Computed values

formula; functional; remark; Ead, free-atom reference (negative for exothermic adsorption) [eV]
a single Ni adatom on Pd(100); RPBE; "the same calculation in r2SCAN+rVV10 missed its lab check on metal adatoms; the slab's magnetism may be an artefact"; -3.437
a single Ga adatom on bare InP(110); GGA-PBEsol; the same calculation in r2SCAN+rVV10 missed its lab check on metal adatoms; -2.262
a single In adatom on Mo(211); r²SCAN+rVV10; "this method missed its lab check on metal adatoms; the slab's magnetism may be an artefact"; -3.963
a single Nb adatom on Cu(111); RPBE; the same calculation in r2SCAN+rVV10 missed its lab check on metal adatoms; -2.963
single Ti adatom on monolayer h-BN under 1.5% of biaxial tension; rev-vdW-DF2; "the same calculation in r2SCAN+rVV10 missed its lab check on metal adatoms; a closer site of lower spin may have been missed"; -1.003